Calculated properties

* wurtzite-type Al₀.₆₇Sc₀.₃₃N with yttrium substituted on 16.7% of the cation sites, (0001) film at -2% biaxial strain, one quasi-random Al24Sc16Y8N48 cell: r2SCAN+rVV10 average Bader charge of Al 2.49 e, average Bader charge of Sc 1.87 e, average Bader charge of Y 1.96 e, average Bader charge of N -2.19 e
* indium gallium zinc oxide (InGaZnO₄) (P2/m), oxygen-site phosphorus (P_O), Ga and Zn ordered in rows, charge +2, spin 1/2, on the O site with 2 Ga and 2 Zn at a mean 2.03 Å, about C1 symmetry, nucleus: In with 6 O at 2.06 to 2.38 Å, 3.06 Å from the atom with the most spin: HSE06 (remark: this charge is never the stable one; the isotropic part lacks core polarization) principal ¹¹⁵In hyperfine coupling constant of smallest magnitude 72.3 MHz, indium-115 hyperfine tensor eigenvalue with the second-largest absolute value 73.2 MHz, principal ¹¹⁵In hyperfine coupling constant of largest magnitude 89.8 MHz